DFT results

V substituting for Ti in δ′-Ti2N in I41/amd (5% V) was studied in HSE06 hybrid DFT, where its DOS within ~0.4 eV of E_F equals 0.323 states/eV per atom.
Within r²SCAN+rVV10, Ni substituting for Au in delta-AuSn in P63/mmc (1 in 16) (remark: doubtful) is found to have a DOS within ~0.4 eV of E_F of 0.296 states/eV per atom.
Within r2SCAN meta-GGA, Co substituting for Ir (4-fold site) in Y2Ir3PdGa4 in C222 (1 in 9) is found to have a DOS within ~0.4 eV of E_F of 0.527 states/eV per atom.
Within r²SCAN+D3(BJ)-ATM, Sc2Cu3Ga in R-3m is found to have a DOS within ~0.4 eV of E_F of 0.662 states/eV per atom.
Within DFT (PBEsol), a neutral missing silicon atom (site 3 of 4) in Si7C5Ge2 in Imm2 (28-atom host supercell) is found to have a DOS within ~0.4 eV of E_F of 0.127 states/eV per atom.
Within HSE06 hybrid DFT, substitutional oxygen on the sulfur site (site 1 of 3) in Ti3InS6 in P-3m1 (substitution level 1/24) is found to have a DOS within ~0.4 eV of E_F of 0.279 states/eV per atom.
Substitutional selenium on the sulfur site in Ti7As2S2 in Imm2 (substitution level 1/6) was studied in r2SCAN meta-GGA, where its DOS within ~0.4 eV of E_F equals 0.624 states/eV per atom.
Within r2SCAN meta-GGA, substitutional lead on the bismuth site in Sc4ZrNi2Bi in Fmmm (substitution level 1/4) is found to have a DOS within ~0.4 eV of E_F of 0.964 states/eV per atom.
Substitutional manganese on the zirconium site (site 1 of 2) in Zr3NbC4 in Cmmm (substitution level 1/12) was studied in BEEF-vdW, where its DOS within ~0.4 eV of E_F equals 0.289 states/eV per atom, its spin polarization near E_F equals 7.07 %, its total spin magnetic moment of the cell equals 2.96 Bohr magnetons and its maximum local spin moment equals 2.964 Bohr magnetons.
Within vdW-DF3-opt2, a neutral missing lanthanum atom in MgLaPtGe2 in I-4m2 (25-atom host supercell) is found to have a DOS within ~0.4 eV of E_F of 0.339 states/eV per atom.
Within DFT-LDA, a neutral missing magnesium atom (14-fold site) in CaMg6Cu6 in P6/mmm (39-atom host supercell) is found to have a DOS within ~0.4 eV of E_F of 0.406 states/eV per atom.
Within r²SCAN+rVV10+SOC, P substituting for Se (site 6 of 6) in TaW3Se6Te2 in P3m1 (1 in 18) is found to have a DOS within ~0.4 eV of E_F of 0.297 states/eV per atom.
B2 IrAl in Pm-3m was studied in rev-vdW-DF2, where its DOS within ~0.4 eV of E_F equals 0.388 states/eV per atom.
Si substituting for Ti in Ti3Sn in Pm-3m (1 in 24) was studied in DFT-LDA, where its DOS within ~0.4 eV of E_F equals 1.398 states/eV per atom.
Ba3Sr3AgZn2 in P31m was studied in AM05, where its DOS within ~0.4 eV of E_F equals 1.091 states/eV per atom.
A neutral missing niobium atom (site 1 of 3) in Nb3Mo5CN7 in Pm (32-atom host supercell) was studied in HISS, where its DOS within ~0.4 eV of E_F equals 0.225 states/eV per atom.